Calculated properties

## cobaltous oxide (CoO) in I-4m2, No. 119
PBEsol+U results
largest local spin magnetic moment μ_spin: 2.548 μ_B
experimental value: CoO (NaCl type, Fm-3m): ordered moment 3.8 μB (for Co, extrapolated to 0 K)

## cesium copper fluoride Cs2CuF4 in I4/mmm, No. 139
LAK results
largest local spin magnetic moment μ_spin: 0.799 μ_B

## gadolinium gold gallium silicide Gd2Au2Ga6Si3 in I4mm, No. 107
PBE+U results
largest local spin magnetic moment μ_spin: 6.930 μ_B

## Zn2Cr3SbO8 in C2/m, No. 12
PBE+U results
largest local spin magnetic moment μ_spin: 2.940 μ_B